crystal & symmetry & functional & result \\
\hline
orthorhombic Ag2 Ca1 Se4 Si1 & I222, orthorhombic & r2SCAN+rVV10 & electron effective mass along a 0.15 m_0; electron effective mass m$_{e}$* along the c direction 0.24 m_0; m$_{e}$*[010] 0.43 m_0 \\
rhombohedral Bi2 O3 & R$\bar{3}$c, rhombohedral & r2SCAN meta-GGA & conduction-band effective mass parallel to the ab plane 0.86 m_0; electron effective mass m$_{e}$* along the c direction 1.0 m_0 \\
tetragonal Cu2 La1 O2 Te2 Y1 & P4mm, tetragonal & r2SCAN meta-GGA & conduction-band effective mass parallel to the ab plane 2.3 m_0; electron effective mass m$_{e}$* along the c direction 0.56 m_0 \\
tetragonal Mo1 Na1 O8 Pu1 S1 & I$\bar{4}$, tetragonal & r2SCAN meta-GGA & conduction-band effective mass parallel to the ab plane 4.2 m_0; electron effective mass m$_{e}$* along the c direction 3.4 m_0 \\
CsGaF4 & P4/mmm & r2SCAN meta-GGA & conduction-band effective mass parallel to the ab plane 0.50 m_0; electron effective mass m$_{e}$* along the c direction 0.61 m_0 \\
rhombohedral Br3 Lu1 & R$\bar{3}$, rhombohedral & r2SCAN+rVV10 & conduction-band effective mass parallel to the ab plane 1.1 m_0; electron effective mass m$_{e}$* along the c direction 23 m_0 \\
tetragonal K4 O12 Pu3 Y1 & I4/mmm, tetragonal & r2SCAN meta-GGA & conduction-band effective mass parallel to the ab plane 4.2 m_0; electron effective mass m$_{e}$* along the c direction 37 m_0 \\
orthorhombic Cd4 O1 S3 & Pmn2$_{1}$, orthorhombic & r2SCAN meta-GGA & electron effective mass m$_{e}$* along the c direction 0.14 m_0; m$_{e}$*[010] 0.15 m_0; electron effective mass along a 0.16 m_0 \\
monoclinic Cs2 Se2 Te1 V1 & C2/m, monoclinic & r2SCAN+rVV10 & electron mass 22° off the ab-plane normal 2.0 m_0; conduction-band effective mass along the [10$\bar{1}$] axis 4.5 m_0; m$_{e}$*[010] 9.4 m_0 \\
Zr2BrCl3 & P-6m2 & r2SCAN+rVV10 & conduction-band effective mass parallel to the ab plane 0.74 m_0; electron effective mass m$_{e}$* along the c direction 1.2 m_0 \\
trigonal O6 Rh1 Sr1 Te1 & P312, trigonal & r2SCAN meta-GGA & conduction-band effective mass parallel to the ab plane 6.1 m_0; electron effective mass m$_{e}$* along the c direction 23 m_0 \\
tetragonal ordered Ga$_{0.5}$Al$_{0.5}$Sb & P$\bar{4}$m2, tetragonal & r2SCAN+rVV10 & conduction-band effective mass parallel to the ab plane 0.14 m_0; electron effective mass m$_{e}$* along the c direction 0.14 m_0 \\
hexagonal Ba3 Nd1 O9 Ru2 & P6$_{3}$/mmc, hexagonal & r2SCAN meta-GGA & conduction-band effective mass parallel to the ab plane 2.1 m_0; electron effective mass m$_{e}$* along the c direction 1.4 m_0 \\
monoclinic Cs3 S6 Tb1 Y2 & C2/m, monoclinic & r2SCAN+rVV10 & electron effective mass along a 0.45 m_0; m$_{e}$*[010] 0.45 m_0; m$_{e}$* (⊥ ab) 0.57 m_0 \\
orthorhombic Cl3 Cs2 F1 Pb1 & Immm, orthorhombic & r2SCAN+rVV10 & m$_{e}$*[010] 0.15 m_0; electron effective mass along a 1.4 m_0; electron effective mass m$_{e}$* along the c direction 4.2 m_0 \\
C7H6ClNO4S & P-1 & r2SCAN+rVV10 & electron effective mass at 11° from the c axis 3.7 m_0; effective mass of electrons at an angle of 18° to the crystallographic b axis 19 m_0 \\
monoclinic Br4 Co1 Mn1 & C2/m, monoclinic & r2SCAN+U+rVV10 & m$_{e}$*[010] 8.7 m_0; electron effective mass m$_{e}$* along the c direction 13 m_0 \\
LiNbO3-type ZnTiO$_{3}$ & - & r2SCAN meta-GGA & conduction-band effective mass parallel to the ab plane 3.6 m_0; electron effective mass m$_{e}$* along the c direction 2.3 m_0 \\
monoclinic Ge1 Na1 O5 Ta1 & C2/c, monoclinic & r2SCAN meta-GGA & electron effective mass at 10° from the c axis 0.54 m_0; m$_{e}$*[010] 0.90 m_0; CB effective mass m$_{e}$* at 10° from the a* direction 1.1 m_0 \\
monoclinic Ag1 Br4 K1 Mg1 & P2$_{1}$/m, monoclinic & r2SCAN+rVV10 & electron mass 9° off the ab-plane normal 0.39 m_0; effective mass of electrons in the plane perpendicular to that direction 0.35 m_0 \\
orthorhombic ordered Cs$_{0.5}$Rb$_{0.5}$Au & Amm2, orthorhombic & r2SCAN meta-GGA & electron effective mass m$_{e}$* along the c direction 0.21 m_0; electron effective mass along a 0.27 m_0; m$_{e}$*[010] 0.40 m_0 \\
Tl2BiScTe4 & P2/m & r2SCAN+rVV10 & m$_{e}$* at 7° from [101] 0.18 m_0; m$_{e}$*[010] 0.28 m_0; m$_{e}$* at 12° from [10$\bar{1}$] 0.98 m_0 \\
monoclinic O3 Ra1 Te1 & P2$_{1}$/m, monoclinic & r2SCAN meta-GGA & effective mass m$_{n}$* for electrons 2° away from the a axis 1.6 m_0; m$_{e}$*[010] 1.7 m_0; electron mass 2° off the ab-plane normal 16 m_0 \\
Na2SnTeO6 & P-31c & r2SCAN meta-GGA & conduction-band effective mass parallel to the ab plane 0.39 m_0; electron effective mass m$_{e}$* along the c direction 0.56 m_0 \\